Relaxed structures from a DFT study of As on N's site at the threading edge (a-type) dislocation in GaN (P63mc)

They can include metastable forms and reference structures, such as a clean host or a free molecule. Learned potentials proposed many of the starting structures, and made any amorphous part.

The defect in the dipole's cell (AsGa340N339, charge +1, net moment 1 μB), relaxed in r2SCAN:
680
Lattice="27.1075 0 -0.0001 1.6682 27.6389 -0.0003 0 0 10.3674" pbc="T T T"
Ga 19.454 0.165 0.002
Ga 16.061 0.315 0
Ga 26.233 0.377 0.005
Ga 12.66 0.532 0.005
Ga 2.53 0.563 0.004
Ga 5.92 0.713 0.003
Ga 9.275 0.705 0.004
Ga 17.824 2.94 -0.001
Ga 21.136 2.893 0
Ga 0.73 3.111 0
Ga 14.468 3.091 -0.001
Ga 4.147 3.308 0
Ga 11.061 3.306 -0.001
Ga 7.607 3.476 0.002
Ga 15.376 19.962 0.001
Ga 2.953 20.059 0.001
Ga 12.304 20.103 0.001
Ga 6.065 20.155 0
Ga 9.191 20.17 0
Ga 28.252 22.715 0.003
Ga 14.061 22.796 0.001
Ga 4.386 22.853 0.002
Ga 7.615 22.917 0.001
Ga 10.837 22.897 0.001
Ga 26.311 25.276 0.01
Ga 15.905 25.404 0.007
Ga 2.6 25.468 0.006
Ga 5.945 25.604 0.003
Ga 9.251 25.644 0.003
Ga 12.557 25.575 0.004
N 21.203 19.596 1.812
N 18.034 8.445 1.944
N 21.157 8.391 1.944
N 24.289 8.425 1.943
N 27.399 8.549 1.942
N 14.943 8.582 1.943
N 3.327 8.764 1.934
N 11.925 8.793 1.932
N 6.151 9.167 1.886
N 9.109 9.186 1.883
N 19.64 11.206 1.933
N 22.698 11.187 1.932
N 16.607 11.337 1.936
N 25.745 11.287 1.934
N 1.643 11.488 1.933
N 13.614 11.537 1.934
N 4.577 11.794 1.918
N 10.683 11.82 1.918
N 7.628 11.928 1.913
N 21.176 13.966 1.919
N 24.191 14.024 1.923
N 18.172 14.088 1.926
N 27.184 14.219 1.93
N 15.188 14.291 1.933
N 3.046 14.48 1.93
N 12.216 14.52 1.931
N 6.089 14.635 1.928
N 9.172 14.647 1.928
N 19.714 16.816 1.908
N 22.661 16.753 1.902
N 25.638 16.936 1.923
N 16.744 17.035 1.929
N 1.505 17.195 1.934
N 13.759 17.252 1.938
N 4.547 17.357 1.936
N 7.631 17.419 1.937
N 10.715 17.383 1.937
N 24.059 19.63 1.913
N 18.336 19.743 1.917
N 26.998 19.904 1.936
N 15.368 19.978 1.943
N 2.952 20.069 1.942
N 12.302 20.115 1.945
N 6.064 20.16 1.944
N 9.191 20.176 1.945
N 19.455 0.138 1.979
N 22.82 0.171 1.969
N 16.066 0.284 1.968
N 26.229 0.341 1.968
N 2.527 0.528 1.967
N 12.668 0.496 1.97
N 5.92 0.69 1.971
N 9.278 0.682 1.972
N 17.825 2.914 1.965
N 21.134 2.871 1.965
N 24.457 2.928 1.963
N 0.728 3.078 1.964
N 14.471 3.06 1.965
N 4.146 3.272 1.968
N 11.065 3.269 1.969
N 7.608 3.464 1.982
N 19.52 5.627 1.956
N 22.769 5.624 1.956
N 16.261 5.709 1.958
N 26.044 5.701 1.957
N 2.266 5.86 1.96
N 12.951 5.872 1.961
N 5.688 6.129 1.972
N 9.539 6.149 1.971
N 25.013 22.517 1.953
N 17.308 22.605 1.956
N 28.26 22.709 1.955
N 4.387 22.844 1.954
N 14.058 22.792 1.956
N 7.615 22.909 1.954
N 10.836 22.891 1.955
N 22.816 25.019 1.981
N 19.355 25.118 1.97
N 26.311 25.249 1.974
N 2.599 25.439 1.965
N 15.919 25.37 1.972
N 5.944 25.583 1.963
N 9.252 25.627 1.964
N 12.562 25.554 1.966
As 21.188 21.5 2.135
Ga 22.658 18.542 2.548
Ga 19.723 18.611 2.549
Ga 19.471 2.014 2.597
Ga 22.808 2.034 2.595
Ga 16.113 2.143 2.594
Ga 26.183 2.179 2.596
Ga 12.722 2.341 2.597
Ga 2.478 2.364 2.598
Ga 5.905 2.546 2.6
Ga 9.303 2.541 2.6
Ga 21.143 4.724 2.591
Ga 17.871 4.768 2.591
Ga 24.424 4.775 2.591
Ga 0.64 4.912 2.592
Ga 14.564 4.904 2.59
Ga 4.034 5.105 2.597
Ga 11.182 5.109 2.595
Ga 7.604 5.327 2.634
Ga 19.578 7.473 2.589
Ga 22.734 7.468 2.589
Ga 25.888 7.54 2.59
Ga 16.439 7.553 2.59
Ga 1.899 7.682 2.591
Ga 13.342 7.698 2.59
Ga 4.924 7.89 2.592
Ga 10.333 7.908 2.59
Ga 21.164 10.227 2.586
Ga 18.085 10.284 2.587
Ga 24.252 10.261 2.586
Ga 15.043 10.425 2.587
Ga 27.313 10.387 2.587
Ga 3.215 10.6 2.585
Ga 12.048 10.632 2.584
Ga 6.133 10.957 2.583
Ga 9.132 10.972 2.583
Ga 19.642 13.031 2.58
Ga 22.701 13.009 2.58
Ga 25.744 13.117 2.582
Ga 16.62 13.172 2.583
Ga 1.64 13.325 2.583
Ga 13.63 13.377 2.584
Ga 4.607 13.603 2.586
Ga 10.662 13.628 2.586
Ga 7.633 13.723 2.585
Ga 21.174 15.768 2.573
Ga 24.208 15.839 2.571
Ga 18.163 15.908 2.573
Ga 27.201 16.049 2.582
Ga 15.185 16.125 2.584
Ga 3.071 16.304 2.586
Ga 12.2 16.343 2.588
Ga 6.104 16.449 2.588
Ga 9.164 16.461 2.588
Ga 25.615 18.751 2.586
Ga 16.777 18.855 2.589
Ga 1.473 19.025 2.589
Ga 13.79 19.082 2.591
Ga 4.532 19.182 2.59
Ga 7.63 19.243 2.59
Ga 10.728 19.209 2.59
Ga 26.728 21.713 2.593
Ga 15.595 21.795 2.587
Ga 2.813 21.891 2.59
Ga 12.411 21.941 2.59
Ga 6.018 21.988 2.59
Ga 9.218 22.005 2.59
Ga 24.687 24.304 2.618
Ga 17.531 24.419 2.608
Ga 28.075 24.525 2.597
Ga 14.181 24.62 2.595
Ga 4.309 24.673 2.593
Ga 7.606 24.743 2.592
Ga 10.884 24.726 2.593
Ga 22.834 26.943 2.601
Ga 19.377 27.033 2.591
Ga 26.244 27.081 2.602
Ga 15.977 27.211 2.599
Ga 2.539 27.269 2.597
Ga 5.923 27.423 2.595
Ga 12.599 27.398 2.596
Ga 9.262 27.472 2.595
Ga 7.635 8.448 2.714
Ga 23.695 21.346 2.7
Ga 18.693 21.475 2.65
Ga 21.067 24.531 2.681
N 21.144 4.732 4.549
N 17.874 4.778 4.55
N 24.421 4.787 4.549
N 0.633 4.933 4.55
N 14.572 4.923 4.55
N 16.448 7.546 4.535
N 19.581 7.469 4.537
N 22.732 7.466 4.536
N 25.88 7.537 4.534
N 1.881 7.672 4.529
N 13.363 7.685 4.529
N 4.891 7.864 4.52
N 10.371 7.879 4.518
N 7.639 8.151 4.506
N 21.163 10.216 4.528
N 24.256 10.248 4.528
N 18.08 10.269 4.528
N 15.038 10.405 4.528
N 27.321 10.368 4.527
N 3.226 10.58 4.523
N 12.041 10.613 4.523
N 6.151 10.912 4.5
N 9.119 10.93 4.499
N 19.633 13.014 4.518
N 22.705 12.993 4.517
N 25.764 13.091 4.519
N 16.605 13.152 4.523
N 1.662 13.301 4.523
N 13.617 13.357 4.526
N 4.626 13.578 4.517
N 10.648 13.605 4.517
N 7.636 13.702 4.513
N 21.169 15.747 4.501
N 24.235 15.801 4.502
N 18.147 15.889 4.508
N 27.223 16.023 4.521
N 15.179 16.113 4.526
N 3.088 16.284 4.525
N 12.191 16.326 4.527
N 6.112 16.435 4.524
N 9.162 16.447 4.525
N 22.683 18.474 4.457
N 19.735 18.602 4.472
N 25.623 18.722 4.513
N 16.813 18.866 4.528
N 1.478 19.01 4.532
N 13.8 19.07 4.535
N 4.536 19.173 4.534
N 7.633 19.236 4.534
N 10.731 19.2 4.535
N 15.617 21.801 4.546
N 2.808 21.897 4.546
N 12.419 21.943 4.547
N 6.018 21.993 4.545
N 9.221 22.008 4.545
N 19.471 2.022 4.561
N 22.803 2.041 4.559
N 16.114 2.168 4.556
N 26.179 2.207 4.557
N 2.476 2.396 4.56
N 12.723 2.371 4.56
N 5.906 2.569 4.569
N 9.304 2.562 4.569
N 4.029 5.132 4.559
N 11.188 5.133 4.559
N 7.608 5.335 4.592
N 23.596 21.35 4.573
N 18.792 21.581 4.582
N 26.71 21.719 4.55
N 20.99 24.228 4.564
N 24.647 24.336 4.577
N 17.536 24.459 4.568
N 28.061 24.55 4.561
N 14.186 24.637 4.559
N 4.304 24.693 4.555
N 10.887 24.74 4.555
N 7.607 24.759 4.554
N 22.801 26.9 4.573
N 19.385 27.04 4.557
N 26.232 27.11 4.565
N 15.981 27.246 4.562
N 2.535 27.3 4.559
N 5.923 27.449 4.56
N 12.6 27.421 4.562
N 9.264 27.492 4.561
Ga 19.453 0.177 5.194
Ga 22.825 0.198 5.195
Ga 16.046 0.341 5.195
Ga 26.235 0.378 5.191
Ga 12.654 0.537 5.19
Ga 2.531 0.563 5.188
Ga 5.92 0.713 5.187
Ga 9.274 0.706 5.188
Ga 17.822 2.945 5.185
Ga 21.137 2.897 5.185
Ga 24.462 2.956 5.185
Ga 0.73 3.111 5.184
Ga 14.464 3.099 5.184
Ga 4.147 3.308 5.184
Ga 11.059 3.308 5.183
Ga 7.606 3.476 5.185
Ga 19.523 5.639 5.179
Ga 22.77 5.636 5.179
Ga 16.264 5.723 5.177
Ga 26.042 5.715 5.177
Ga 2.261 5.875 5.173
Ga 12.954 5.888 5.171
Ga 5.69 6.158 5.17
Ga 9.531 6.182 5.167
Ga 18.035 8.438 5.178
Ga 21.158 8.386 5.178
Ga 24.29 8.418 5.178
Ga 27.397 8.536 5.178
Ga 14.947 8.568 5.178
Ga 3.322 8.744 5.178
Ga 11.934 8.773 5.177
Ga 6.185 9.111 5.157
Ga 9.08 9.131 5.155
Ga 19.635 11.189 5.176
Ga 22.702 11.17 5.176
Ga 16.598 11.316 5.177
Ga 25.758 11.265 5.176
Ga 1.657 11.465 5.175
Ga 13.604 11.515 5.176
Ga 4.6 11.764 5.172
Ga 10.664 11.791 5.172
Ga 7.63 11.903 5.17
Ga 21.174 13.937 5.173
Ga 24.212 13.988 5.173
Ga 18.156 14.059 5.174
Ga 27.207 14.192 5.174
Ga 15.173 14.269 5.176
Ga 3.069 14.456 5.176
Ga 12.198 14.496 5.177
Ga 6.099 14.617 5.176
Ga 9.165 14.629 5.176
Ga 22.695 16.678 5.163
Ga 19.695 16.763 5.167
Ga 25.661 16.907 5.173
Ga 16.736 17.02 5.18
Ga 1.523 17.171 5.178
Ga 13.746 17.229 5.182
Ga 4.558 17.341 5.18
Ga 7.633 17.407 5.18
Ga 10.708 17.367 5.182
Ga 24.058 19.618 5.154
Ga 18.383 19.743 5.202
Ga 26.996 19.884 5.18
Ga 15.376 19.961 5.19
Ga 2.953 20.059 5.184
Ga 12.304 20.102 5.187
Ga 6.065 20.155 5.184
Ga 9.192 20.17 5.184
Ga 24.972 22.485 5.184
Ga 17.255 22.634 5.222
Ga 28.253 22.714 5.182
Ga 14.051 22.797 5.191
Ga 4.387 22.853 5.185
Ga 7.615 22.917 5.185
Ga 10.834 22.897 5.186
Ga 22.864 25.032 5.227
Ga 19.257 25.229 5.227
Ga 26.319 25.277 5.2
Ga 15.887 25.415 5.197
Ga 2.601 25.468 5.19
Ga 5.945 25.604 5.187
Ga 9.25 25.645 5.187
Ga 12.552 25.576 5.189
Ga 21.257 19.285 5.321
Ga 20.41 22.493 5.256
N 17.825 2.918 7.15
N 21.133 2.873 7.148
N 24.453 2.923 7.149
N 0.727 3.076 7.148
N 14.467 3.068 7.149
N 19.521 5.628 7.14
N 22.769 5.623 7.139
N 16.261 5.711 7.141
N 26.043 5.698 7.141
N 2.266 5.858 7.144
N 12.949 5.875 7.144
N 18.033 8.445 7.128
N 21.157 8.389 7.127
N 24.289 8.422 7.127
N 27.4 8.545 7.126
N 14.942 8.583 7.126
N 3.328 8.762 7.117
N 11.925 8.795 7.116
N 6.151 9.166 7.069
N 9.108 9.187 7.067
N 19.639 11.204 7.117
N 22.699 11.182 7.116
N 16.606 11.336 7.119
N 25.749 11.278 7.117
N 1.645 11.485 7.116
N 13.614 11.539 7.118
N 4.577 11.793 7.102
N 10.683 11.821 7.102
N 7.628 11.928 7.096
N 21.175 13.956 7.103
N 24.202 14.004 7.106
N 18.167 14.082 7.11
N 27.19 14.211 7.113
N 15.189 14.296 7.117
N 3.048 14.479 7.113
N 12.216 14.521 7.114
N 6.09 14.635 7.111
N 9.172 14.647 7.112
N 22.689 16.699 7.082
N 19.7 16.797 7.09
N 25.651 16.915 7.107
N 16.749 17.051 7.117
N 1.51 17.192 7.118
N 13.759 17.253 7.121
N 4.55 17.357 7.12
N 7.632 17.419 7.12
N 10.716 17.383 7.121
N 21.251 19.523 7.117
N 24.086 19.565 7.072
N 18.368 19.787 7.113
N 27.007 19.899 7.122
N 15.37 19.983 7.127
N 2.957 20.069 7.125
N 12.304 20.114 7.129
N 6.066 20.16 7.128
N 9.193 20.176 7.129
N 20.463 22.456 7.096
N 25.023 22.51 7.135
N 28.267 22.711 7.136
N 4.39 22.845 7.138
N 14.052 22.791 7.143
N 7.616 22.909 7.138
N 10.835 22.891 7.139
N 2.598 25.439 7.149
N 5.943 25.583 7.147
N 9.251 25.627 7.148
N 19.45 0.145 7.16
N 22.804 0.155 7.161
N 16.057 0.306 7.158
N 26.225 0.337 7.153
N 2.526 0.528 7.151
N 12.662 0.503 7.154
N 5.92 0.691 7.155
N 9.276 0.684 7.156
N 4.146 3.272 7.152
N 11.063 3.272 7.153
N 7.607 3.464 7.166
N 5.688 6.129 7.156
N 9.537 6.15 7.155
N 17.267 22.623 7.156
N 22.797 24.978 7.182
N 19.288 25.198 7.174
N 26.305 25.239 7.161
N 15.898 25.385 7.155
N 12.557 25.556 7.15
Ga 22.67 18.493 7.745
Ga 19.744 18.621 7.743
Ga 18.847 21.585 7.724
Ga 19.472 2.01 7.779
Ga 22.8 2.02 7.778
Ga 16.11 2.151 7.78
Ga 26.179 2.175 7.78
Ga 12.72 2.346 7.781
Ga 2.477 2.363 7.781
Ga 5.904 2.546 7.784
Ga 9.303 2.542 7.784
Ga 21.143 4.723 7.775
Ga 17.871 4.769 7.775
Ga 24.422 4.771 7.774
Ga 0.64 4.91 7.776
Ga 14.563 4.909 7.775
Ga 4.033 5.104 7.781
Ga 11.18 5.111 7.779
Ga 7.603 5.327 7.818
Ga 19.578 7.473 7.773
Ga 22.734 7.467 7.773
Ga 25.888 7.538 7.773
Ga 16.439 7.554 7.774
Ga 1.899 7.68 7.775
Ga 13.341 7.7 7.774
Ga 4.924 7.889 7.776
Ga 10.333 7.909 7.773
Ga 21.164 10.225 7.77
Ga 18.084 10.283 7.771
Ga 24.253 10.258 7.77
Ga 15.042 10.425 7.771
Ga 27.316 10.382 7.771
Ga 3.217 10.598 7.768
Ga 12.048 10.634 7.768
Ga 6.134 10.956 7.767
Ga 9.132 10.972 7.766
Ga 19.64 13.028 7.764
Ga 22.702 13.005 7.764
Ga 25.752 13.105 7.767
Ga 16.617 13.17 7.767
Ga 1.645 13.32 7.767
Ga 13.631 13.38 7.767
Ga 4.609 13.602 7.77
Ga 10.662 13.629 7.77
Ga 7.634 13.723 7.769
Ga 21.172 15.765 7.751
Ga 24.222 15.813 7.763
Ga 18.16 15.906 7.762
Ga 27.213 16.037 7.767
Ga 15.19 16.135 7.768
Ga 3.075 16.303 7.77
Ga 12.201 16.344 7.772
Ga 6.106 16.449 7.772
Ga 9.165 16.461 7.772
Ga 25.641 18.721 7.772
Ga 16.807 18.888 7.769
Ga 1.483 19.023 7.773
Ga 13.797 19.084 7.774
Ga 4.536 19.182 7.773
Ga 7.632 19.243 7.773
Ga 10.73 19.209 7.774
Ga 26.751 21.711 7.781
Ga 15.606 21.802 7.78
Ga 2.818 21.891 7.774
Ga 12.411 21.942 7.774
Ga 6.02 21.988 7.773
Ga 9.218 22.005 7.774
Ga 20.964 24.169 7.753
Ga 24.655 24.298 7.797
Ga 17.526 24.439 7.782
Ga 28.071 24.525 7.781
Ga 14.178 24.622 7.778
Ga 4.308 24.673 7.776
Ga 7.606 24.743 7.776
Ga 10.883 24.726 7.777
Ga 22.793 26.882 7.781
Ga 19.38 27.028 7.79
Ga 26.233 27.074 7.782
Ga 15.976 27.221 7.782
Ga 2.537 27.268 7.781
Ga 5.922 27.423 7.779
Ga 12.598 27.4 7.78
Ga 9.262 27.473 7.779
Ga 7.635 8.447 7.897
Ga 23.826 21.239 7.863
N 19.471 2.015 9.746
N 22.8 2.036 9.743
N 16.119 2.155 9.744
N 26.178 2.206 9.74
N 2.475 2.396 9.743
N 12.725 2.368 9.745
N 21.143 4.729 9.734
N 17.875 4.775 9.734
N 24.42 4.785 9.732
N 0.633 4.933 9.733
N 14.574 4.918 9.735
N 4.028 5.131 9.743
N 11.189 5.132 9.743
N 16.449 7.545 9.719
N 19.581 7.468 9.721
N 22.732 7.465 9.72
N 25.88 7.536 9.718
N 1.881 7.672 9.713
N 13.364 7.683 9.713
N 4.891 7.864 9.704
N 10.371 7.879 9.702
N 7.639 8.151 9.69
N 21.163 10.215 9.712
N 24.255 10.248 9.712
N 18.08 10.269 9.712
N 15.039 10.405 9.712
N 27.32 10.369 9.711
N 3.226 10.58 9.707
N 12.042 10.612 9.707
N 6.151 10.912 9.684
N 9.119 10.93 9.683
N 19.633 13.014 9.702
N 22.705 12.993 9.702
N 25.761 13.094 9.705
N 16.606 13.152 9.707
N 1.661 13.302 9.707
N 13.617 13.357 9.709
N 4.626 13.578 9.701
N 10.648 13.605 9.701
N 7.636 13.702 9.697
N 21.169 15.748 9.683
N 24.223 15.809 9.696
N 18.153 15.889 9.699
N 27.22 16.025 9.706
N 15.18 16.113 9.71
N 3.087 16.284 9.709
N 12.191 16.326 9.711
N 6.112 16.435 9.708
N 9.162 16.447 9.709
N 22.683 18.482 9.663
N 19.719 18.586 9.668
N 25.621 18.728 9.703
N 16.805 18.866 9.709
N 1.478 19.01 9.715
N 13.798 19.07 9.719
N 4.536 19.173 9.718
N 7.633 19.236 9.718
N 10.731 19.2 9.719
N 23.606 21.346 9.69
N 18.819 21.575 9.696
N 26.707 21.72 9.736
N 15.626 21.801 9.742
N 2.806 21.897 9.731
N 12.422 21.944 9.732
N 6.017 21.993 9.729
N 9.221 22.009 9.729
N 21.01 24.119 9.75
N 28.058 24.549 9.745
N 14.192 24.638 9.744
N 4.304 24.693 9.739
N 10.889 24.74 9.739
N 7.607 24.759 9.737
N 26.23 27.108 9.746
N 15.986 27.24 9.748
N 2.534 27.3 9.743
N 5.923 27.448 9.744
N 12.602 27.42 9.746
N 9.264 27.492 9.745
N 5.906 2.569 9.753
N 9.304 2.561 9.753
N 7.608 5.335 9.776
N 24.636 24.334 9.762
N 17.55 24.454 9.756
N 22.793 26.886 9.757
N 19.401 27.003 9.762
Ga 20.689 22.193 10.123
Ga 21.248 19.55 10.223
Ga 6.185 9.111 10.341
Ga 9.08 9.131 10.339
Ga 22.676 16.704 10.346
Ga 19.707 16.783 10.343
Ga 18.381 19.762 10.338
Ga 19.332 25.137 10.349
Ga 22.817 0.188 10.364
Ga 24.46 2.953 10.366
Ga 19.522 5.638 10.363
Ga 22.77 5.635 10.362
Ga 16.265 5.721 10.36
Ga 26.042 5.714 10.36
Ga 2.261 5.875 10.357
Ga 12.956 5.885 10.355
Ga 5.69 6.158 10.353
Ga 9.532 6.18 10.351
Ga 18.035 8.437 10.362
Ga 21.158 8.386 10.362
Ga 24.289 8.419 10.362
Ga 27.397 8.537 10.362
Ga 14.948 8.567 10.362
Ga 3.321 8.744 10.362
Ga 11.934 8.772 10.36
Ga 19.635 11.19 10.359
Ga 22.702 11.171 10.359
Ga 16.598 11.317 10.36
Ga 25.756 11.267 10.361
Ga 1.656 11.466 10.359
Ga 13.604 11.515 10.359
Ga 4.6 11.765 10.355
Ga 10.664 11.791 10.355
Ga 7.63 11.903 10.353
Ga 21.174 13.941 10.352
Ga 24.207 13.995 10.357
Ga 18.158 14.062 10.355
Ga 27.205 14.194 10.359
Ga 15.173 14.269 10.358
Ga 3.068 14.456 10.36
Ga 12.198 14.496 10.361
Ga 6.099 14.617 10.36
Ga 9.165 14.629 10.36
Ga 25.656 16.909 10.358
Ga 16.739 17.021 10.355
Ga 1.522 17.172 10.362
Ga 13.747 17.229 10.364
Ga 4.558 17.341 10.364
Ga 7.633 17.407 10.364
Ga 10.708 17.367 10.365
Ga 24.052 19.614 10.356
Ga 26.998 19.885 10.365
Ga 24.965 22.494 10.365
Ga 17.312 22.616 10.352
Ga 22.816 25 10.352
